[LAK on r2SCAN geometries] amorphous indium gallium oxide with an atomic In:Ga ratio of 1:2, H atom (neighbours Ga at 1.54 Å (which has 3 O), Ga at 2.11 Å (5 O); nearest O at 2.37 and 2.42 Å) at an O vacancy with one H 4.3 Å away (charge +1; as H on metal; the missing O was bonded to 1 In and 2 Ga; the metals nearest to the vacant site are Ga at 1.9 Å, In at 2.0 Å, Ga at 2.3 Å, In at 2.9 Å and Ga at 3.5 Å) (remark: such values missed their lab check, which had only other elements; a learned potential made the glass): ²H NMR quadrupolar coupling parameter C_Q = 0.090 MHz, asymmetry η_Q of the quadrupole coupling tensor = 0.22
[r2SCAN+rVV10] (0001) surface of β-Si3N4 bearing 6.0 NH2 and 6.0 NH per square nanometer, band of the Si-H stretch of SiH bonded to two Cl and N (one mode per cell) at the reacting site after the step N-H* + SiHCl3 → N-SiHCl2* + HCl, 1.5 nm² cell (remark: such values missed their lab check in r2SCAN+rVV10; the product may have lower forms): wave number (harmonic) = 2272 cm⁻¹, Morse-estimated fundamental ν_01 = 2195 cm⁻¹, harmonic wavenumber after deuteration (H → D) = 1635 cm⁻¹
[PBEsol on rescaled r2SCAN geometries] Ir (Fm-3m), cleavage through a sheet of Ni on Ir sites in the (111) plane, 3.91 Ni per nm² or 1 per 4 primitive cells of the plane, neutral cell, cut between atomic planes 2.22 Å apart (remark: not checked against measurements; may be of another magnetic state): change in rigid work of separation per Ni atom relative to the pure crystal = -0.02 eV, maximum traction under rigid separation (estimated at the r2SCAN peak-traction opening) = 43.1 GPa, relative change in maximum cleavage stress with respect to the pristine crystal, estimated at the separation where the r²SCAN traction peaks = -3.6 %
[r2SCAN] 2H-tungsten diselenide, (Re_W + P_Se) complex, 2H polytype, at the measured lattice, charge 0, Cs symmetry, local vibrational mode: the 3rd highest of 3: wave number within the harmonic approximation = 336 cm⁻¹
[r2SCAN+rVV10] a-Y2O3, reaction Y-O + H2 → Y-H + H-O of one molecule with one Y-O bond, at one 2.29 Å bond picked for a low transition state, with the attacked Y bonded to 6 O, and the leaving O to 3 Y at angles of 104° and 151° to the bond (remark: a learned potential made the glass; other bonds change too; the attacked bond doesn't fully break): ZPE correction to the reaction energy (from the gas-phase molecule and pristine glass) = 0.20 eV
[PBEsol on HSE06 geometries] 4H-silicon carbide, Cd_Si, 4H polytype, charge -1, spin 1/2, on the hexagonal site of Si, about C1 symmetry, nucleus: C with 4 Si at 1.88 to 1.89 Å, 2.87 Å from the atom with the most spin: A_iso(¹³C) = 9.39 MHz, dipolar part of the ¹³C hyperfine interaction, (A∥ − A_iso)/2 = 8.58 MHz, N↑ − N↓ in the atom's Voronoi cell = 0.076 electrons
[r2SCAN on HSE06 geometries] hexagonal La2O3 (P-3m1), Al on La's site next to Sr on La's site, charge 0, spin 1/2, about C1 symmetry, nucleus: La with 7 O at 2.36 to 2.78 Å, 2.71 Å from the atom with the most spin (remark: a lower, rearranged state exists): N↑ − N↓ in the atom's Voronoi cell = -0.005 electrons
[r2SCAN molecular dynamics] clean (110) surface of tungsten, one impact of a neutral 25 eV Kr atom, incident along the normal, aimed at a point 0.1 Å from the highest W atom, on a line that passes 0.10 Å from W at the top and 1.48 Å from W 2.1 Å below the top, slab at 0 K, depths below the host's highest atom, negative above it (remark: one trajectory, not a mean): kinetic energy of the substrate at t = 61.9 fs = 12.97 eV, kinetic energy of the substrate at t = 79.8 fs = 9.45 eV, kinetic energy of the substrate at t = 97.1 fs = 9.05 eV, kinetic energy of the substrate at t = 114.2 fs = 6.05 eV, kinetic energy of the substrate at t = 157.8 fs = 5.17 eV, kinetic energy of the substrate at t = 367.8 fs = 6.51 eV
[PBEsol] adsorbate-free Mo(110), band of the up-and-down vibration of H bonded to three Mo (mixed with the in-plane vibration of H bonded to three Mo; one mode per cell) at the reacting site before the step OMe* + H* → MeOH (earlier: MeOH dissociates at a bond to H), 1.1 nm² cell (remark: such values missed their lab check in r2SCAN+rVV10): wave number (harmonic) = 1138 cm⁻¹
[rev-vdW-DF2//r2SCAN+rVV10] GaN(10-10):OH,H (one OH per top Ga, one H per top N) with 2.0 OH nm⁻² → F, reaction OH(surface) + 1/2 F2(g) → F(surface) + 1/2 O2(g) + 1/2 H2(g), 0.99 nm² cell (remark: not checked against measurements): mean reaction energy between zero coverage and this coverage = -0.52 eV
[RPBE//r2SCAN+rVV10] non-crystalline Al2O3 with 7.2 F atoms per square nanometre, ligand transfer F* + B(CH3)3 → CH3* + BF(CH3)2, which hands CH3 to a top Al atom (originally bonded to 2 O and 2 F), 1.11 nm² cell (remark: not checked against measurements; one patch of a glass that a learned potential made; the surface is metastable, as it has a lower form): energy of the deepest well located, relative to the separated reactants = 0.28 eV, reaction energy from the most strongly bound state found to the separated products = -0.01 eV
[r2SCAN on HSE06 geometries] w-aluminum nitride, (S_N + Be_Al) complex, charge +1, spin 1/2, about Cs symmetry, nucleus: N with 3 Al at 1.90 Å, with the most spin: C_Q(¹⁴N) = 5.34 MHz, N↑ − N↓ in the atom's Voronoi cell = 0.711 electrons